Computed values

compound; space group; system; theory; result
tetragonal CaSiP2; I-42d; -; DFT-HSE06; calculated least direct gap 2.27 eV
hexagonal RbSnAs; P6_3mc; -; DFT-r2SCAN; "density 4.57 g/cm³; energy above competing phases -21 meV/atom; cohesive energy 2.76 eV/atom"
Fe9Si; R-3m; (01-18) surface; DFT-r2SCAN; work function 3.76 eV
orthorhombic NaCr3Se5; Cmcm; (112) face; DFT-r2SCAN; work function 5.17 eV